Calculated properties

MoPtPdNi(110) surface (space group P4mm), film thickness 5.7 Å
functional: DFT (r2SCAN)
⟨dNN⟩: 2.556 Å
film thickness t from the outermost nuclear positions: 3.961 Å
minimum distance between any two atoms: 2.475 Å

AgFeZr2F11 (space group C2/m), Sb substituting for Zr, 1 in 4
functional: DFT (PBEsol)
M_tot per cell: 9 μB
highest spin moment of any atom: 3.807 μB

Nb3WMo8(001) surface (space group Immm), film thickness 9.5 Å
functional: DFT (r2SCAN)
workfunction: 4.08 eV

Sc2PdCu2, (110) film, about 12 Å thick (on the ordered crystal's own axes), with Au for the outermost Cu
functional: hybrid DFT (HSE06)
N(E) within ~0.2 eV of EF: 0.433 states/eV per atom

ordered Be2Hf0.25Zr0.75 (space group Fmmm)
functional: hybrid DFT (HSE06)
formation energy from the elements: -0.20 eV atom⁻¹

ZnInAsTe (space group R3m), (11-20) surface, 6.4 Å film
functional: HSEsol+SOC
electron affinity (EA): 4.14 eV

Ir3NiSi2 (space group P-4m2), arsenic dopant on a silicon site (AsSi), 1 in every 8 substituted
functional: r2SCAN+SOC
remark: doubtful: it includes the strain energy of another functional's geometry
substitution energy E_sub: 1.26 eV

MnAl (space group P4/mmm), gallium dopant on an aluminum site (GaAl), dopant: Ga, 25%
functional: hybrid DFT (HSE06)
N(E) within ~0.4 eV of EF: 0.405 states/eV per atom
spin polarization P close to the Fermi level: -38.21 %
M_tot per cell: 14.9 μB
highest spin moment of any atom: 3.984 μB

AuAl (space group I4/mcm), zinc dopant on an aluminum site (ZnAl), 1 in every 16 substituted
functional: hybrid DFT (HSE06)
substitution energy E_sub: 0.72 eV

Sc2AuGa3(11-20) surface (space group P3m1), film thickness 4.3 Å
functional: AM05
remark: doubtful: it includes the strain energy of another functional's geometry
surface energy: 1.47 J/m²

Y2Sc2CSb2 (space group I4/mmm)
functional: r2SCAN+SOC
N(E) within ~0.4 eV of EF: 0.701 states/eV per atom

LaZnRhGe2 (space group I-4m2), (100) surface, 4.2 Å film
functional: r2SCAN+SOC
remark: doubtful
N(E) within ~0.2 eV of EF: 0.671 states/eV per atom

Ti3ZnO (space group Cmcm)
functional: DFT (PBEsol)
N(E) within ~0.4 eV of EF: 0.719 states/eV per atom

SrH4N2 (space group I41/amd), (110) surface, 5.8 Å film
functional: rSCAN
remark: doubtful: it includes the strain energy of another functional's geometry
surface energy: 0.38 J/m²

NpAs(001) surface (space group Fm-3m), film thickness 5.7 Å
functional: PBEsol+SOC
surface energy: 1.06 J/m²

V2WSi6(001) surface (space group C222), film thickness 19.1 Å
functional: DFT (r2SCAN)
surface energy: 2.23 J/m²